| compound | case | functional | remark | log10 of the reactive sticking coefficient at 300 °C, neglecting site blocking by the layer |
|---|---|---|---|---|
| reaction Ru(C2H5)Cp(CO)2* → Ru(cyclo[CCHCHCHCH])(C2H5)(CO)2* + H* on Ru(10-15) precovered with 8.9 CO per nm² | 1.69 nm² cell | harmonic transition-state theory on r2SCAN+rVV10//rev-vdW-DF2 | the same calculation in rev-vdW-DF2 missed its lab check on clean surfaces' barriers; the barrier may be far too high, as the path may not begin at the reactant's lowest pose; any barrier to entering the layer is left out; may be too fast, as any rise to the separated fragments isn't counted | 0.0 |